amorphous SiO2 with a surface Si-CH3 density of 4.1 nm⁻², C atom (in C3H6O2; bonded to 3 H and C) of reacted EtCOOH (turned into C4H9O2 (with CH3 from the slab, on Si)), coverage 0.69 per nm² by r²SCAN ΔSCF on r²SCAN+rVV10 geometries (remark: not checked against measurements; one small patch, and a learned potential made the glass; other products may be lower) -> core-level C 1s binding-energy shift (relative to C bonded to 3 H and C in gaseous EtCOOH) -1.12 eV, initial-state part of the C 1s shift (relative to C bonded to 3 H and C in gaseous EtCOOH) -0.27 eV, final-state (screening) part of the C 1s shift (relative to C bonded to 3 H and C in gaseous EtCOOH) -0.85 eV